Computed values

1. Co2C in Pnnm, -1.5% biaxial strain in the (001) plane: WC mean density of states in a window of roughly ±0.2 eV centred on EF 0.908 states/eV per atom
2. IrPtCuGa in F-43m: AM05 mean density of states in a window of roughly ±0.2 eV centred on EF 0.358 states/eV per atom, mean carrier speed at the Fermi energy 5.986 10⁵ m/s
3. RuIr7 in Fm-3m: optB88-vdW mean density of states in a window of roughly ±0.2 eV centred on EF 0.871 states/eV per atom
4. Zr4RuAlN2 in P-6m2: DFT (LDA) mean density of states in a window of roughly ±0.2 eV centred on EF 0.502 states/eV per atom